Computed values

According to PET-OMat-S (machine-learned potential), the In-Pt-Bi compound In2PtBi2 (space group C2/c, #15) (remark: without LO-TO splitting) has a top zone-centre optical mode of 128 cm^-1.
According to revPBE, Pb2Ge5Si5 (space group P3m1, #156) has a density of states within about 0.4 eV of the Fermi energy of 0.116 states/eV per atom.
At the PBE+D3(BJ) level, molybdenum rhenium selenide (MoReSe4) (space group P-6m2, #187) (pressurized to 3 GPa) shows a V/N of 18.5 Å3/atom.
According to MS2, the Mn-Pd-Li compound MnPd2Li (space group Fm-3m, #225) has a total magnetic moment per atom of 1.14 Bohr magnetons per atom.
According to PBE, Li6F5Br (space group P2/m, #10) (pressurized to 2 GPa) (remark: doubtful) has a directionally averaged hole effective mass (harmonic mean) of 0.565 m_0.
According to PBEsol, calcium copper gallium phosphide (CaCuGaP2) (space group I-4m2, #119) has a V/N of 17.6 Å3/atom.
Experimentally, SnTe (Fm-3m) has a band gap of 0.18 eV. At the LDA level, SnTe (space group P63/mmc) shows a theoretical VBM–CBM gap of 0.00 eV.
According to PBE, cadmium chromium selenide (CdCrSe2) (space group R3m, #160) (uniaxial ε_[11-20] = +2%, ε⊥ = 0) has a total magnetic moment per atom of 1.00 Bohr magnetons per atom.
According to PBEsol, lead gallium niobium oxide (Pb2GaNbO6) (space group Amm2, #38) (remark: doubtful) has a me* of 2.18 m_0.
At the PBEsol level, hafnium molybdenum carbide (HfMoC2) (space group P4/mmm, #123) shows a ΘD (elastic) of 621.7 K.
At the PBE level, ruthenium nickel silicide (RuNiSi2) (space group P4/mmm, #123) (pressurized to 6 GPa) shows a V/N of 11.7 Å3/atom.
At the LDA level, CuRh2Se4 (space group Fd-3m) shows a density of states within about 0.4 eV of the Fermi energy of 0.452 states/eV per atom.
At the PBE+D3(BJ) level, an atomically thin sheet of In2SeS (remark: doubtful) shows an electron affinity χ of 4.36 eV.
At the r2SCAN level, zirconium niobium oxide (ZrNbO4) (space group Pmmn, #59) shows a formation energy from the elements of -3.18 eV per atom.
At the PBE0@PBE level, gallium aluminum phosphide (Ga2AlP3) (space group I-4m2, #119) (pressurized to 8 GPa) shows a theoretical lowest direct bandgap of 3.088 eV.
According to PBE, LiNiAl2 (space group Fm-3m) has a V/N of 12.8 Å3/atom.